Calculations on Si on Ru's site in Ru in P63/mmc (96-site supercell) with r2SCAN yield an intermediate eigenvalue of the elastic dipole tensor of -2.7 eV and a max. elastic dipole eigenvalue P_max of -0.5 eV.